## InP (indium phosphide), Ta_In, ground-state configuration in each charge state
r2SCAN meta-GGA results
lowest principal value of the elastic dipole (positive if it expands the crystal) (charge +1, Fermi level at the valence band top): -2.1 eV
middle principal value of the elastic dipole (positive if it expands the crystal) (charge +1, Fermi level at the valence band top): -0.9 eV
highest principal value of the elastic dipole (positive if it expands the crystal) (charge +1, Fermi level at the valence band top): -0.9 eV

## AlN (aluminum nitride), Ge_Al-Hf_Al associate, ground-state configuration in each charge state
DD-r²SCAN results
remark: not checked against measurements
lowest principal value of the elastic dipole (positive if it expands the crystal) (charge -1, Fermi level at the valence band top): 12.6 eV
middle principal value of the elastic dipole (positive if it expands the crystal) (charge -1, Fermi level at the valence band top): 24.5 eV
highest principal value of the elastic dipole (positive if it expands the crystal) (charge -1, Fermi level at the valence band top): 27.7 eV

## HfSiO4 (space group I41/amd), interstitial Mn, in the lowest form on its migration path
HSE06 hybrid DFT results
remark: the supercell may bias an open shell's anisotropy; not checked against measurements
lowest principal value of the elastic dipole (positive if it expands the crystal) (charge +3, Fermi level at the valence band top): 12.5 eV
middle principal value of the elastic dipole (positive if it expands the crystal) (charge +3, Fermi level at the valence band top): 14.7 eV
highest principal value of the elastic dipole (positive if it expands the crystal) (charge +3, Fermi level at the valence band top): 21.9 eV

## α-Al2O3 (space group R-3c), Hf on Al's site next to a vacancy of Al, in its lowest form at each charge
r2SCAN meta-GGA results
remark: not checked against measurements
lowest principal value of the elastic dipole (positive if it expands the crystal) (charge -2, Fermi level at the valence band top): 17.3 eV
middle principal value of the elastic dipole (positive if it expands the crystal) (charge -2, Fermi level at the valence band top): 19.4 eV
highest principal value of the elastic dipole (positive if it expands the crystal) (charge -2, Fermi level at the valence band top): 28.4 eV

## 4H-silicon carbide, P_Si-V_Si associate, ground-state configuration in each charge state
r2SCAN meta-GGA results
remark: not checked against measurements
lowest principal value of the elastic dipole (positive if it expands the crystal) (charge -1, Fermi level at the valence band top): -1.8 eV
middle principal value of the elastic dipole (positive if it expands the crystal) (charge -1, Fermi level at the valence band top): -0.4 eV
highest principal value of the elastic dipole (positive if it expands the crystal) (charge -1, Fermi level at the valence band top): 4.5 eV

## bixbyite In2O3 (space group Ia-3), Zn on In's site next to Zr on In's site, in its lowest form at each charge
DD-r²SCAN results
remark: the pair may not be bound; the supercell may bias an open shell's anisotropy; not checked against measurements
lowest principal value of the elastic dipole (positive if it expands the crystal) (charge +2, Fermi level at the valence band top): -2.6 eV
middle principal value of the elastic dipole (positive if it expands the crystal) (charge +2, Fermi level at the valence band top): -0.8 eV
highest principal value of the elastic dipole (positive if it expands the crystal) (charge +2, Fermi level at the valence band top): 2.2 eV

## β-gallium oxide (space group #12), Be_Ga-Zr_Ga associate, ground-state configuration in each charge state
HSE06 hybrid DFT results
remark: not checked against measurements
lowest principal value of the elastic dipole (positive if it expands the crystal) (charge 0): -2.3 eV
middle principal value of the elastic dipole (positive if it expands the crystal) (charge 0): -0.8 eV
highest principal value of the elastic dipole (positive if it expands the crystal) (charge 0): -0.1 eV

## m-hafnium oxide, Mg_Hf-Nb_Hf associate, ground-state configuration in each charge state
r2SCAN meta-GGA results
remark: the supercell may bias an open shell's anisotropy; not checked against measurements
lowest principal value of the elastic dipole (positive if it expands the crystal) (charge -2, Fermi level at the valence band top): -4.8 eV
middle principal value of the elastic dipole (positive if it expands the crystal) (charge -2, Fermi level at the valence band top): -0.5 eV
highest principal value of the elastic dipole (positive if it expands the crystal) (charge -2, Fermi level at the valence band top): 5.8 eV

## c-boron nitride, Mg_B-Mg_B associate, ground-state configuration in each charge state
HSE06 hybrid DFT results
remark: not checked against measurements
lowest principal value of the elastic dipole (positive if it expands the crystal) (charge -1, Fermi level at the valence band top): 36.9 eV
middle principal value of the elastic dipole (positive if it expands the crystal) (charge -1, Fermi level at the valence band top): 57.0 eV
highest principal value of the elastic dipole (positive if it expands the crystal) (charge -1, Fermi level at the valence band top): 58.5 eV

## beta-silicon nitride (space group #176), Ge_Si-O_N associate, ground-state configuration in each charge state
r2SCAN meta-GGA results
remark: not checked against measurements
lowest principal value of the elastic dipole (positive if it expands the crystal) (charge +1, Fermi level at the valence band top): 3.7 eV
middle principal value of the elastic dipole (positive if it expands the crystal) (charge +1, Fermi level at the valence band top): 5.1 eV
highest principal value of the elastic dipole (positive if it expands the crystal) (charge +1, Fermi level at the valence band top): 5.2 eV

## zinc-blende Si0.5Ge0.5, Au_Si, ordered alloy, ground-state structure in each charge state
r2SCAN meta-GGA results
remark: the spin is unsure; not checked against measurements
lowest principal value of the elastic dipole (positive if it expands the crystal) (charge 0): -3.7 eV
middle principal value of the elastic dipole (positive if it expands the crystal) (charge 0): 1.8 eV
highest principal value of the elastic dipole (positive if it expands the crystal) (charge 0): 10.2 eV

## A-type lanthanum oxide, Sr_La-H_i associate, ground-state configuration in each charge state
HSE06 hybrid DFT results
remark: the pair may not be bound; not checked against measurements
lowest principal value of the elastic dipole (positive if it expands the crystal) (charge -2, Fermi level at the valence band top): 3.0 eV
middle principal value of the elastic dipole (positive if it expands the crystal) (charge -2, Fermi level at the valence band top): 9.4 eV
highest principal value of the elastic dipole (positive if it expands the crystal) (charge -2, Fermi level at the valence band top): 9.9 eV

## diamond cubic Si (space group Fd-3m), Ga on Si's site next to Te on Si's site, in its lowest form at each charge
HSE06 hybrid DFT results
lowest principal value of the elastic dipole (positive if it expands the crystal) (charge 0): 6.0 eV
middle principal value of the elastic dipole (positive if it expands the crystal) (charge 0): 10.2 eV
highest principal value of the elastic dipole (positive if it expands the crystal) (charge 0): 10.2 eV

## ordered Hf0.5Zr0.5O2 (space group #7), Ga_Hf-Si_Hf associate, ordered alloy, ground-state structure in each charge state
DD-r²SCAN results
remark: not checked against measurements
lowest principal value of the elastic dipole (positive if it expands the crystal) (charge -1, Fermi level at the valence band top): -9.3 eV
middle principal value of the elastic dipole (positive if it expands the crystal) (charge -1, Fermi level at the valence band top): 8.2 eV
highest principal value of the elastic dipole (positive if it expands the crystal) (charge -1, Fermi level at the valence band top): 13.4 eV

## GaSb (gallium antimonide), Ga_Sb-H_i associate, ground-state configuration in each charge state
r2SCAN meta-GGA results
remark: not checked against measurements
lowest principal value of the elastic dipole (positive if it expands the crystal) (charge -1, Fermi level at the valence band top): -0.2 eV
middle principal value of the elastic dipole (positive if it expands the crystal) (charge -1, Fermi level at the valence band top): -0.2 eV
highest principal value of the elastic dipole (positive if it expands the crystal) (charge -1, Fermi level at the valence band top): 1.6 eV

## CdTe (cadmium telluride), As_Te-Cl_Te associate, ground-state configuration in each charge state
HSE06 hybrid DFT results
remark: not checked against measurements
lowest principal value of the elastic dipole (positive if it expands the crystal) (charge 0): -4.1 eV
middle principal value of the elastic dipole (positive if it expands the crystal) (charge 0): -4.0 eV
highest principal value of the elastic dipole (positive if it expands the crystal) (charge 0): -1.3 eV

## wurtzite ZnO (space group P63mc), interstitial Au, in the lowest form on its migration path
r2SCAN meta-GGA results
remark: a rival form or path lies close; not checked against measurements
lowest principal value of the elastic dipole (positive if it expands the crystal) (charge +1, Fermi level at the valence band top): 19.0 eV
middle principal value of the elastic dipole (positive if it expands the crystal) (charge +1, Fermi level at the valence band top): 19.2 eV
highest principal value of the elastic dipole (positive if it expands the crystal) (charge +1, Fermi level at the valence band top): 24.4 eV

## AlAs (aluminum arsenide), Ge_Al-V_Al associate, in the lowest-energy configuration along its migration path
DFT (PBEsol) results
remark: not checked against measurements
lowest principal value of the elastic dipole (positive if it expands the crystal) (charge -2, Fermi level at the valence band top): -8.1 eV
middle principal value of the elastic dipole (positive if it expands the crystal) (charge -2, Fermi level at the valence band top): -7.5 eV
highest principal value of the elastic dipole (positive if it expands the crystal) (charge -2, Fermi level at the valence band top): -7.2 eV

## alpha-quartz silica (space group #154), P_Si-S_O associate, ground-state configuration in each charge state
HSE06 hybrid DFT results
remark: not checked against measurements
lowest principal value of the elastic dipole (positive if it expands the crystal) (charge +1, Fermi level at the valence band top): -2.9 eV
middle principal value of the elastic dipole (positive if it expands the crystal) (charge +1, Fermi level at the valence band top): 0.6 eV
highest principal value of the elastic dipole (positive if it expands the crystal) (charge +1, Fermi level at the valence band top): 6.6 eV

## GaAs (gallium arsenide), Mg_Ga-Te_As associate, ground-state configuration in each charge state
DD-r²SCAN results
lowest principal value of the elastic dipole (positive if it expands the crystal) (charge 0): 7.4 eV
middle principal value of the elastic dipole (positive if it expands the crystal) (charge 0): 9.5 eV
highest principal value of the elastic dipole (positive if it expands the crystal) (charge 0): 9.5 eV

## zinc-blende ZnS (space group F-43m), Na on Zn's site next to interstitial H, in its lowest form at each charge
HSE06 hybrid DFT results
remark: not checked against measurements
lowest principal value of the elastic dipole (positive if it expands the crystal) (charge 0): 4.2 eV
middle principal value of the elastic dipole (positive if it expands the crystal) (charge 0): 9.6 eV
highest principal value of the elastic dipole (positive if it expands the crystal) (charge 0): 9.6 eV

## monoclinic zirconia, Si_Zr-Ta_Zr associate, ground-state configuration in each charge state
r2SCAN meta-GGA results
remark: not checked against measurements
lowest principal value of the elastic dipole (positive if it expands the crystal) (charge -1, Fermi level at the valence band top): -8.0 eV
middle principal value of the elastic dipole (positive if it expands the crystal) (charge -1, Fermi level at the valence band top): 4.3 eV
highest principal value of the elastic dipole (positive if it expands the crystal) (charge -1, Fermi level at the valence band top): 7.9 eV

## GaN (gallium nitride), Zn_Ga-Li_i associate, ground-state configuration in each charge state
DD-r²SCAN results
remark: not checked against measurements
lowest principal value of the elastic dipole (positive if it expands the crystal) (charge 0): 6.6 eV
middle principal value of the elastic dipole (positive if it expands the crystal) (charge 0): 7.2 eV
highest principal value of the elastic dipole (positive if it expands the crystal) (charge 0): 8.2 eV

## diamond-cubic Ge (space group Fd-3m), Al on Ge's site next to S on Ge's site, in its lowest form at each charge
DD-r²SCAN results
lowest principal value of the elastic dipole (positive if it expands the crystal) (charge +1, Fermi level at the valence band top): -0.1 eV
middle principal value of the elastic dipole (positive if it expands the crystal) (charge +1, Fermi level at the valence band top): 1.7 eV
highest principal value of the elastic dipole (positive if it expands the crystal) (charge +1, Fermi level at the valence band top): 1.7 eV